Computed values

## (001)-oriented Si with an otherwise Cl-saturated 2×1 surface reconstruction, reaction SbH3(g) → SbH2* + H* (dissociative adsorption) at the two atoms of one dimer (bare Si and bare Si), computational cell spanning 2.36 nm^2
RPBE//r2SCAN+rVV10 results
remark: r2SCAN+rVV10 missed its lab check on barriers
ΔE‡ relative to the adsorbed reactants: 0.42 eV
ΔE‡ relative to separated reactants: -0.01 eV
activation barrier for the reverse reaction: 1.99 eV

## β-Si3N4(10-10) surface with 4.5 NH2/nm² and 4.5 NH/nm², reaction NH2* + HCOOH → O2CH* + NH3 (surface group's replacement), 1.32 nm² simulation cell
rev-vdW-DF2//r2SCAN+rVV10 results
remark: not checked against measurements; a barrierless path may exist
activation energy with respect to the adsorbed reactant: 0.95 eV
apparent activation energy (TS relative to the separated reactants): 0.08 eV
reverse reaction barrier relative to the adsorbed product state: 0.94 eV